Calculated properties

Formula	Symmetry	System	Functional	Substitution energy [eV]
LaAuS2	Pbcm	As substituting for S (5-fold site), 1 in 16	MACE-MPA-0 (machine-learned potential)	1.9